Calculated properties

With OFR2, we obtain for a neutral Zn-on-Al antisite (13-fold site) in RhZn2Al6 (space group P31m) (27-atom cell, from the pure elements) (remark: doubtful: it includes the strain energy of another functional's geometry) a ΔE_f of 0.21 eV.

With AM05, we obtain for a neutral indium monovacancy (site 7 of 7) in monoclinic In7GaP6As2 (space group Pm, No. 6) (relative to the pure elements, supercell of 32 atoms) (remark: doubtful: it includes the strain energy of another functional's geometry) a ΔE_f of 3.59 eV.

With rMS-RPBEl, we obtain for a neutral Se vacancy (next to 2 Mg and 2 Mn) in Mg2MnSe3 (space group Cm) (30-atom cell, from the pure elements) (remark: not the ground state; doubtful: it includes the strain energy of another functional's geometry) a ΔE_f of 3.68 eV.

Calculations on a neutral titanium monovacancy (site 2 of 2) in triclinic HfTi2VSi8 (space group P1, No. 1) (relative to the pure elements, supercell of 36 atoms) with PBEsol yield a ΔE_f of 2.41 eV.

With PBEsol, we obtain for a neutral arsenic monovacancy (site 2 of 2) in trigonal ordered AlAs0.5Sb0.5 (space group P3m1, No. 156) (relative to the pure elements, supercell of 32 atoms) a ΔE_f of 3.69 eV.

Calculations on a neutral niobium monovacancy in orthorhombic NbSiC2 (space group Pmn21, No. 31) (relative to the pure elements, supercell of 32 atoms) with r2SCAN yield a ΔE_f of 2.48 eV.

With r²SCAN+rVV10, we obtain for neutral antisite palladium on the iron sublattice in a sheet of FePd2O6 (relative to the pure elements, supercell of 36 atoms) (remark: doubtful: the cells may differ in a second way, such as a distortion that only some of them made, so their differences needn't come from the stated change) a ΔE_f of 1.84 eV.

Calculations on a neutral oxygen monovacancy (next to 3 Cd and 1 Cu) in tetragonal CuCd6InO8 (space group P-42m, No. 111) (relative to the pure elements, supercell of 32 atoms) with HSE06 (remark: doubtful: it includes the strain energy of another functional's geometry) yield a ΔE_f of 1.81 eV.

With PBEsol, we obtain for a neutral Mg-on-Sc antisite in MgSc3O (space group Pm-3m) (40-atom cell, from the pure elements) a ΔE_f of 1.00 eV.

Calculations on a neutral N vacancy (site 1 of 6) in TiTa3W2N6 (space group P3m1) (48-atom cell, from the pure elements) with HSE06 (remark: doubtful: it includes the strain energy of another functional's geometry) yield a ΔE_f of 4.21 eV.

Calculations on a neutral bismuth monovacancy (12-fold site) in monoclinic YAuBi2 (space group C2/m, No. 12) (relative to the pure elements, supercell of 32 atoms) with PET-MAD-S 1.6 (machine-learned potential) yield a ΔE_f of 0.32 eV.

Calculations on a neutral interstitial oxygen atom in trigonal Ba5Sr2Au2 (space group P-3m1, No. 164) (relative to the pure elements, supercell of 36 atoms) with r2SCAN yield a ΔE_f of -6.16 eV.

With HSE06, we obtain for a neutral Si-on-Ge antisite (site 5 of 5) in Ge5Si3 (space group Pm) (32-atom cell, Ge-rich) (remark: doubtful: it includes the strain energy of another functional's geometry) a ΔE_f of -0.10 eV.

With vdW-DF2, we obtain for a neutral interstitial nitrogen atom in tetragonal YPd9In2 (space group P4/mmm, No. 123) (relative to the pure elements, supercell of 24 atoms) (remark: doubtful: it includes the strain energy of another functional's geometry) a ΔE_f of 2.81 eV.

With HSE06, we obtain for a neutral tantalum monovacancy (14-fold site) in orthorhombic Ta4Ni3 (space group Cmmm, No. 65) (in the nickel-rich limit, using a cell of 28 atoms) (remark: doubtful: it includes the strain energy of another functional's geometry) a ΔE_f of 1.86 eV.

With r2SCAN, we obtain for a neutral copper monovacancy (site 4 of 4) in triclinic Pt3Cu7 (space group P-1, No. 2) (in the platinum-rich limit, using a cell of 30 atoms) a ΔE_f of 1.15 eV.